Heusler AlMn2V [#225]
functional: PBEsol
remark: doubtful: the average over energy may be far from the value at the Fermi level itself, and can even change the other way
spin polarization ratio near the Fermi energy: -78.02 %

spinel dicobalt titanate [#227]
functional: PBEsol
remark: doubtful: the average over energy may be far from the value at the Fermi level itself, and can even change the other way
spin polarization ratio near the Fermi energy: -92.02 %

monoclinic Pt2CoFe2Mn [#10]
functional: PBE
spin polarization ratio near the Fermi energy: -50.53 %

vanadium(IV) sulfide (VS2), two-dimensional crystal
functional: vdW-DF
spin polarization ratio near the Fermi energy: 43.78 %

Mn2FeCo [Immm]
functional: PBEsol
spin polarization ratio near the Fermi energy: 33.80 %
maximum spin magnetic moment on a single atom: 2.127 μ_B

trigonal Ga2Co6Mn3Sb [#164]
functional: PBE
remark: doubtful: the average over energy may be far from the value at the Fermi level itself, and can even change the other way
spin polarization ratio near the Fermi energy: 55.19 %

Fe6CoNi [P4/mmm]
functional: PBEsol
spin polarization ratio near the Fermi energy: -38.59 %
maximum spin magnetic moment on a single atom: 2.555 μ_B

tetragonal CuAgYBaO5 [#99], -0.5% biaxial strain in the (001) plane
functional: PBE
spin polarization ratio near the Fermi energy: -9.60 %
maximum spin magnetic moment on a single atom: 0.158 μ_B
E(ε) − E(0): 0.673 meV atom⁻¹
mean in-plane stress σ∥ (positive = tensile): -1.285 GPa

Sr2RuNbO6 [P4/mmm], +2% biaxial strain in the (001) plane
functional: PBE
remark: doubtful
spin polarization ratio near the Fermi energy: -54.09 %

rhombohedral Ti3NbO8 [#166], at 2.5 GPa
functional: PBEsol
remark: doubtful
spin polarization ratio near the Fermi energy: 54.68 %

Ge2V2Te5 [P-3m1]
functional: LDA
spin polarization ratio near the Fermi energy: 95.82 %
maximum spin magnetic moment on a single atom: 1.908 μ_B

cubic NiFe7 [#229]
functional: PBE
spin polarization ratio near the Fermi energy: -23.41 %
maximum spin magnetic moment on a single atom: 2.529 μ_B

tetragonal TiRuBa2O6 [#123]
functional: r²SCAN
remark: doubtful
spin polarization ratio near the Fermi energy: -83.75 %
maximum spin magnetic moment on a single atom: 1.116 μ_B

Mo4AlS8 [F-43m]
functional: PBEsol
remark: doubtful: the smearing may have much effect on the result
spin polarization ratio near the Fermi energy: -5.27 %
maximum spin magnetic moment on a single atom: 0.100 μ_B

tetragonal SnAlCe [#109], -1.6% biaxial strain in the (001) plane
functional: PBEsol
spin polarization ratio near the Fermi energy: 81.08 %
maximum spin magnetic moment on a single atom: 0.751 μ_B
E(ε) − E(0): 4.261 meV atom⁻¹
mean in-plane stress σ∥ (positive = tensile): -1.802 GPa

cubic monostrontium ruthenate
functional: PBEsol
spin polarization ratio near the Fermi energy: 9.15 %